{"compound": "SiO2 with an amorphous structure", "system": "one CO2 molecule, closest guest–host pair C···O at 2.62 Å, in one cell's bottleneck, bounded by a ring of 8 Si plus 8 O and centred 2.31 Å from the nearest atom of the glass without the guest", "method": "transition-state theory on r2SCAN+rVV10", "remark": "not checked against measurements; a learned potential made the glass; uncertain by an order of magnitude or more; a real film may be far more permeable", "decimal logarithm of the permeability P (mol m⁻¹ s⁻¹ Pa⁻¹) of that simulation cell in the dilute-gas limit at 200 °C": -23.8, "decimal logarithm of the permeability P (mol m⁻¹ s⁻¹ Pa⁻¹) of that simulation cell in the dilute-gas limit at 400 °C": -21.4, "decimal logarithm of the permeability P (mol m⁻¹ s⁻¹ Pa⁻¹) of that simulation cell in the dilute-gas limit at 900 °C": -18.9}